Simulation summary

crystal, symmetry, system, method, remark, result
low-density amorphous structure of InGaZnO4 at 5.24 grams per cubic centimetre, -, "Ga atom (with a share of the trapped electrons; neighbours O at 1.86, 1.89 and 1.97 Å; nearest metal Zn at 2.49 Å; 1.37 Å from the defect) at an O vacancy (charge 0; the missing O was bonded to 1 In, 1 Ga and 1 Zn; nearest metals Ga at 1.4 Å, Zn at 1.8 Å, In at 2.2 Å, Zn at 3.0 Å and In at 3.5 Å)", DFT (r2SCAN), not checked against measurements; a learned potential made the glass; with the core hole its sign may differ, "Ga 1s binding energy shift in the initial-state approximation, relative to the Ga mean in the pristine film -0.09 eV; initial-state Ga 1s core-level binding energy shift relative to the same atom in the defect-free structure 0.15 eV"
bare m-HfO2(001) surface, -, "etch step *Hf + *OH + HBr(g) → *Hf-Br + H2O(g) (HBr turning OH into H2O; once the site has reacted with 1 HBr), A = 1.06 nm² per surface cell", ωB97M-V//r²SCAN+rVV10, "not checked against measurements; the reference surface relaxed to a lower form; the surface is metastable, as it has a lower form", "ΔE_ads before reaction (negative if bound) -0.70 eV; ΔE_rxn (separated reactants → separated products) -0.16 eV; reaction energy before product desorption, relative to the separated reactants -0.43 eV; desorption energy of the product molecule 0.28 eV"
the reaction MoO2I2* → MoO2I* + I* on Si-terminated hexagonal MoSi2(10-11), -, -, harmonic transition-state theory on optB88-vdW//rev-vdW-DF2, the same calculation in rev-vdW-DF2 missed its lab check on barriers; it probably has a faster way to split, "log10(k_f/s⁻¹) at 200 °C 11.8; log10(k_f/s⁻¹) at 300 °C 11.9; log10(k_f/s⁻¹) at 400 °C 12.0; log10 γ at 300 °C, γ = reaction probability per gas-surface collision 0.0"
wurtzite GaN with 33.3% Lu on the cation sublattice, -, "(0001) film, ε_xx = ε_yy = +1%, single SQS cell (Ga32Lu16N48)", r²SCAN+rVV10, not checked against measurements, squared thickness-mode coupling factor k_t² 14.2 %
surface reaction H2O* + F* ⟶ HF* + OH* on the Ru(0001) slab, -, -, harmonic transition-state theory on optB88-vdW//rev-vdW-DF2, the same calculation in rev-vdW-DF2 missed its lab check on barriers; a lower minimum lies just before the saddle, "200 °C forward rate constant per site at unit coverages, log10(k/s⁻¹) 9.9; 300 °C forward rate constant per site at unit coverages, log10(k/s⁻¹) 10.3; 400 °C forward rate constant per site at unit coverages, log10(k/s⁻¹) 10.7"
non-crystalline In–Ga–Zn oxide with [In]:[Ga]:[Zn] = 4:2:3, -, "O atom (neighbours Ga at 1.82 Å (which has 4 O), In at 2.06 Å (5 O), In at 2.15 Å (5 O)), defect-free, melt-quenched sample 4, broadened by 1 eV, energy scale aligned to the experimental peak of ZnO", LAK with a full core hole on r²SCAN geometries, not checked against measurements; a learned potential made the glass, X-ray absorption cross-section σ at O K-edge peak 1 of 5 0.84 Mb; peak absorption cross section at the oxygen K edge (2nd peak out of 5) 0.70 Mb; oxygen K-edge X-ray absorption cross section at peak 3 of 5 0.70 Mb; σ_abs at the 4th of 5 O K-edge maxima 0.56 Mb; σ_abs at the 5th of 5 O K-edge maxima 0.40 Mb
diamond cubic Si, Fd-3m, "Zn on Si's site next to interstitial Fe, charge 0, spin 2, about Cs symmetry, nucleus: Si with 3 Si at 2.34 to 2.35 Å, 1 Zn at 2.43 Å and 1 Fe at 2.74 Å, 2.74 Å from the atom with the most spin", DD-PBE0 on HSE06 geometries, the isotropic part lacks core polarization, Fermi-contact hyperfine coupling a for silicon-29 -15.1 MHz; anisotropic part b of the silicon-29 hyperfine interaction (where A∥ = a + 2b) -1.88 MHz
the coincidence interface of Mo(110) with Ru(0001), -, "matched at 15:16 surface cells, rotated by 24.7°, Ru strained by 3% and 0.9%", DFT (r2SCAN), an idealized interface, lowest formation energy of an interfacial Mo vacancy (against bulk Mo) 1.98 eV; lowest formation energy of an interfacial Mo interstitial (against bulk Mo) 3.71 eV
reaction of WF6 with SiHCl3 to form W(SiCl3)F5 and HF in the gas phase, -, -, ωB97X-D3(BJ), -, "length of the new tungsten–silicon bond in the first reaction product 2.57 angstrom; BO_Mayer(W–Si) of the new bond in product 1 0.87; q_W (Hirshfeld, product 1) 0.82 e; r(H–F) for the bond formed in the second product 0.93 angstrom; Mayer bond order of the second product's new hydrogen–fluorine bond 0.97"
the asymmetric 56° grain boundary (-7 -3 2)/(-3 -1 6) in θ-CuAl2, -, -, LAK + Landauer transport, the same calculation in r2SCAN missed its lab check on pure metals' clean boundaries, RA product 0.919 fΩ m²; mean electron reflection probability for incidence from the (-7 -3 2) grain 44.2 %; mean electron reflection probability for incidence from the (-3 -1 6) grain 49.4 %; Landauer conductance per unit area 0.5094 ×10¹⁵ S/m²
anatase TiO2, #141, "Fe_Ti defect, charge +1, spin 3/2, about D2d symmetry, nucleus: Ti with 6 O at 1.91 to 2.01 Å, 3.8 Å from the atom with the most spin, mean of 4 alike", hybrid DFT (HSE06), "hardly checked against measurements for such a metal; a lower, rearranged state exists", principal value of A(⁴⁷Ti) with the smallest magnitude -0.35 MHz; principal value of A(⁴⁷Ti) with the second-largest magnitude -0.36 MHz; ⁴⁷Ti principal hyperfine coupling constant (largest in magnitude) -0.56 MHz; core spin-polarisation contribution to the ⁴⁷Ti Fermi contact term 0.05 MHz
P42/nmc tetragonal ZrO2 containing 6.25% titanium on the metal sites, -, "film constrained in plane to the (001) net of the polar phase, biaxially strained by -1%, own lowest-energy orientation, alloy modeled by one Zr30Ti2O64 SQS", r²SCAN+rVV10, -, mean Bader net atomic charge on titanium 2.33 e; mean Bader net atomic charge on zirconium 2.70 e; mean Bader net atomic charge on oxygen -1.34 e
unmodified copper (100), -, "ordered monolayer of the alkyne C10H18 (R-C≡CH → RCC* + ½ H2, R = octyl)", BEEF-vdW on rev-vdW-DF2 geometries, this kind of calculation missed its lab check, "energetically most favorable coverage on a per-molecule basis (out of 3.94, 4.51 and 5.26) 5.26 molecules/nm²"
the reaction AlH2(N(CH3)3)* → AlH(N(CH3)3)* + H* on Mo(110), -, -, optB88-vdW//rev-vdW-DF2, this method puts whole depositions too far uphill, ΔE_rxn (species adsorbed separately) -0.16 eV
added carbon atom in amorphous Ru50Ta50, -, "in one cell, at the most stable site, with nearby atoms Ru 2.10, Ta 2.14, Ta 2.15, Ru 2.17, Ta 2.17, Ta 2.21 Å away", DFT (r2SCAN), a learned potential made the glass, Bader atomic charge q(C) -1.58 e; approximate partial volume of C 5.5 Å3; maximum host-atom displacement (Ta atom) 0.45 angstrom
MgO, -, "Pt_Mg defect, q = +2, without phonon-carrier scattering", PBEsol (partly with r²SCAN force constants) + T-matrix and Boltzmann transport, the same calculation in r2SCAN missed its lab check on dopants that give free carriers; the defect's scattering is probably a little low, "lattice heat conductivity for 1 × 10¹⁷ defects per cubic centimetre at 300 K 54.2 W/(m K); lattice component of the thermal conductivity at 300 K with 1 × 10¹⁸ defects per cm³ 53.8 W/(m K); lattice thermal conductivity at 300 K for a defect concentration of 1 × 10¹⁹ cm⁻³ 50.6 W/(m K); lattice thermal conductivity κ_L (300 K, 1e20 defects/cm³) 35.6 W/(m K); 300 K lattice thermal conductivity at a defect density of 1E21 cm-3 12.8 W/(m K)"